Calculated properties

When an ultrathin sheet of SnSb2Te4 is calculated with HSE06 hybrid DFT (remark: doubtful: the step to a band edge, which was taken from another method's bands, may not hold here), the ionization energy is 4.87 eV.
When an ultrathin sheet of GaTe (+0.8% biaxial strain in its plane) is calculated with DFT (PBE), the ionization energy is 5.29 eV.
We ran DFT (PBEsol) on an ultrathin sheet of ScInSTe2 (remark: doubtful) and found that its ionization energy is 4.95 eV.
When an ultrathin sheet of PbMgO2 (+3% biaxial strain in its plane) is calculated with PBE+D3 (remark: doubtful), the ionization energy is 4.41 eV.
We ran HSE06@PBE on an ultrathin sheet of ordered In0.5Ga0.5O (remark: doubtful) and found that its ionization energy is 6.88 eV.
We ran DFT (PBE) on an ultrathin sheet of ordered W0.25Mo0.75O3 (remark: doubtful) and found that its ionization energy is 8.54 eV.
When a sheet of Cu2WS4 (+1% biaxial strain in its plane) is calculated with WC, the ionization energy is 5.70 eV.
We ran DFT (PBE) on an ultrathin sheet of VSe2 (+1% biaxial strain in its plane) and found that its ionization energy is 5.59 eV.
When an ultrathin sheet of BiSbS3 is calculated with DFT (PBE) (remark: doubtful), the ionization energy is 6.10 eV.
We ran rSCAN on an ultrathin sheet of WSe2 (+1% biaxial strain in its plane) and found that its ionization energy is 5.43 eV.
When an ultrathin sheet of Ga4N3Cl3 (-1% uniaxial strain along a shortest lattice vector) is calculated with PBE+D3(BJ) (remark: doubtful), the ionization energy is 6.47 eV.
We ran revPBE on an ultrathin sheet of InSbSeTe2 (+6% biaxial strain in its plane) (remark: doubtful) and found that its ionization energy is 5.67 eV.
We ran HSE06@PBE on an ultrathin sheet of ZrSSe and found that its ionization energy is 6.37 eV.
When an ultrathin sheet of ZrSeTe is calculated with r²SCAN+SOC (remark: doubtful), the ionization energy is 5.80 eV.
We ran DFT (PBEsol) on an ultrathin sheet of In2BiSbTe6 (-2% uniaxial strain along a shortest lattice vector) (remark: doubtful) and found that its ionization energy is 5.19 eV.
When an ultrathin sheet of BiSnSbTe4 (+3% biaxial strain in its plane) is calculated with r2SCAN meta-GGA (remark: doubtful), the ionization energy is 5.39 eV.
We ran r2SCAN meta-GGA on an ultrathin sheet of ordered W0.5Mo0.5Se0.75S0.25Te (+0.5% biaxial strain in its plane) (remark: doubtful) and found that its ionization energy is 5.70 eV.
When an ultrathin sheet of InSe is calculated with DFT-LDA, the ionization energy is 6.20 eV.
We ran DFT (PBEsol) on an ultrathin sheet of ordered GaSe0.5S0.5 (remark: doubtful) and found that its ionization energy is 6.15 eV.
We ran r2SCAN meta-GGA on an ultrathin sheet of NbSeI2 (+2.4% biaxial strain in its plane) and found that its ionization energy is 5.39 eV.
We ran HSE06 hybrid DFT on an ultrathin sheet of Bi2S3 (+2% biaxial strain in its plane) and found that its ionization energy is 6.44 eV.
We ran HSEsol on an ultrathin sheet of MoSSe (remark: doubtful) and found that its ionization energy is 6.49 eV.
We ran vdW-DF on a sheet of HgCdCl4 and found that its ionization energy is 7.83 eV.
When an ultrathin sheet of Pt3TeSSe4 (+1.6% uniaxial strain along a shortest lattice vector) is calculated with SCAN (remark: doubtful), the ionization energy is 6.01 eV.
When an ultrathin sheet of Pt3TeS2Se3 (-1% biaxial strain in its plane) is calculated with PBE0@PBE, the ionization energy is 6.32 eV.
When an ultrathin sheet of BiSbTe3 (+1.5% biaxial strain in its plane) is calculated with DFT (PBEsol), the ionization energy is 5.26 eV.
We ran optB88-vdW on a sheet of SnS2 and found that its ionization energy is 7.00 eV.
We ran PBE0@PBE on a sheet of ZnGeBr6 and found that its ionization energy is 8.28 eV.
When an ultrathin sheet of FeMnP2Se6 (on the lattice of MnFeP2S6) is calculated with DFT (PBEsol), the ionization energy is 4.55 eV.
We ran PW91 on an ultrathin sheet of PtS2 (on the lattice of PtSe2) and found that its ionization energy is 6.28 eV.
When an ultrathin sheet of BiSb5Te9 is calculated with PBE0@PBE, the ionization energy is 5.59 eV.
When a sheet of MnBi2Te4 is calculated with LDA+U, the ionization energy is 5.12 eV.